{"formula": "low-cristobalite SiO2(101) (single-silanol coverage: 4.9 nm⁻²)", "case": "band of the antisymmetric C-H stretch of CH2 bonded to two C (mixed with the antisymmetric C-H stretch of CH3 bonded to C; one mode per cell) at the reacting site after the step O-H* + Si(nPr)(OMe)3 → O-Si(nPr)(OMe)2* + MeOH, supercell cross-section 1.6 nm²", "xc": "PBEsol", "remark": "the product may have lower forms", "mean length of the stretching bonds [Å]": 1.105}
{"formula": "Si(110) with adsorbed H covering the rest of the surface", "case": "band of the Si-Cl stretch of Cl bonded to Si (mixed with the motion of the slab's own bonds; one mode per cell) at the reacting site after the step SiHCl3(g) → SiHCl2* + Cl* (at two bonded surface atoms (bare Si and bare Si)), supercell cross-section 1.3 nm²", "xc": "rev-vdW-DF2", "remark": "the product may have lower forms", "mean length of the stretching bonds [Å]": 2.105}
{"formula": "β-Si3N4(0001) with 6.0 NH2 and 6.0 NH per nm²", "case": "band of the antisymmetric N-H stretch of weakly hydrogen-bonded NH2 bonded to Si (2 modes per cell) at the reacting site after the step N-H* + Hf(MeCp)2Me(OMe) → N-Hf(MeCp)2(OMe)* + CH4, 1.5 nm² cell", "xc": "PBEsol", "remark": "the product may have lower forms", "mean length of the stretching bonds [Å]": 1.023}
{"formula": "hydroxylated bixbyite In2O3(111) surface with 3.4 bridging OH/nm²", "case": "band of the Si-O stretch of O bonded to two In and Si (one mode per cell) at the reacting site after the step O-H* + SiMe3(NMe2) → O-SiMe3* + HNMe2, supercell cross-section 1.8 nm²", "xc": "r2SCAN+rVV10", "remark": "the product may have lower forms", "mean length of the stretching bonds [Å]": 1.638}